First-principles data

* amorphous InGaZnO$_{4}$ (a-InGaZnO$_{4}$), H on metal at an O vacancy holding one H (charge -1; with two electrons trapped on metals): HSE06 on r2SCAN geometries (remark: such values missed their lab check, which had only other elements; a learned potential made the glass; most sites may ionize in a larger cell; some sites aren't minima in HSE06; some sites include a lasting rearrangement of the glass; most sites are probably less stable than at charge +1) avg. absolute ²H QCC (C_Q, 66 sites) 0.067 MHz, smallest absolute ²H quadrupole coupling constant C_Q among 66 sites 0.029 MHz, max. absolute ²H QCC (C_Q, 66 sites) 0.105 MHz, ²H C_Q magnitude std. dev. (1σ, 66 sites) 0.016 MHz, magnitude of the ²H quadrupole coupling constant C_Q (e²qQ/h), mean of 7 sites bonded to 1 Ga 0.078 MHz, average of abs(C_Q) for hydrogen-2 over the 14 sites where it is bound to 1 Ga and 1 Zn 0.073 MHz